Computed values

When the reaction CH3C(CH2)C(CH3)CH3* → dmbd* + H* on Ru(10-11) (dmbd: 2,3-dimethylbutadiene) is calculated with harmonic transition-state theory on optB88-vdW//rev-vdW-DF2 (remark: the same calculation in rev-vdW-DF2 missed its lab check on barriers), the log10(kf/s⁻¹) at 200 °C is 10.9, the log10(kf/s⁻¹) at 300 °C is 11.2, the log10(kf/s⁻¹) at 400 °C is 11.3 and the log10 of the reverse rate constant in s⁻¹ at 300 °C, per site at unit coverages is 5.9.

When cyclo[CH2CH2CH2CH2CH2]* + * → cyclo[CH2CH2CH2CH2CH]* + H* over Mo(111) is calculated with harmonic transition-state theory on optB88-vdW//rev-vdW-DF2 (remark: the same calculation in rev-vdW-DF2 missed its lab check on barriers), the log10(kf/s⁻¹) at 200 °C is 8.3, the log10(kf/s⁻¹) at 300 °C is 8.9, the log10(kf/s⁻¹) at 400 °C is 9.3, the log10 of the reverse rate constant in s⁻¹ at 300 °C, per site at unit coverages is 6.6 and the base-10 logarithm of the reactive sticking coefficient at 300 °C is -1.4.

We ran harmonic transition-state theory on RPBE//rev-vdW-DF2 on the surface reaction O2(ad) → 2 O(ad) on Rh(111) with coadsorbed CH2CHCH2 (3.0 nm⁻²) (surface cell area 1.01 nm²) and found that its log10(kf/s⁻¹) at 200 °C is 12.3, its log10(kf/s⁻¹) at 300 °C is 12.5, its log10(kf/s⁻¹) at 400 °C is 12.5 and its log10 of the reverse rate constant in s⁻¹ at 300 °C, per site at unit coverages is -7.8.

We ran harmonic transition-state theory on r²SCAN+rVV10//rev-vdW-DF2 on the reaction CO2* → CO* + O* on Ir(111) precovered with 3.9 C per nm² (1.03 nm² cell) (remark: the same calculation in rev-vdW-DF2 missed its lab check on clean surfaces' barriers; the search may have missed a lower arrangement of the layer) and found that its log10(kf/s⁻¹) at 200 °C is 1.2, its log10(kf/s⁻¹) at 300 °C is 2.8, its log10(kf/s⁻¹) at 400 °C is 4.0, its log10 of the reverse rate constant in s⁻¹ at 300 °C, per site at unit coverages is 1.7 and its log10 of the reactive sticking coefficient at 300 °C, neglecting site blocking by the layer is -8.7.

When loss of one I atom from adsorbed SiHI to the surface, forming SiH* and I*, on Si-terminated CoSi2(111) is calculated with harmonic transition-state theory on rev-vdW-DF2 (remark: this method missed its lab check on barriers), the log10(kf/s⁻¹) at 200 °C is 9.2, the log10(kf/s⁻¹) at 300 °C is 9.8, the log10(kf/s⁻¹) at 400 °C is 10.3 and the log10 of the reverse rate constant in s⁻¹ at 300 °C, per site at unit coverages is 7.0.

When the elementary step CHCHCC* + * → CHCC* + CH* on Cu(111) is calculated with harmonic transition-state theory on r²SCAN+rVV10//rev-vdW-DF2 (remark: the same calculation in rev-vdW-DF2 missed its lab check on barriers), the log10(kf/s⁻¹) at 200 °C is -7.1, the log10(kf/s⁻¹) at 300 °C is -3.6, the log10(kf/s⁻¹) at 400 °C is -1.2 and the log10 of the reverse rate constant in s⁻¹ at 300 °C, per site at unit coverages is 9.3.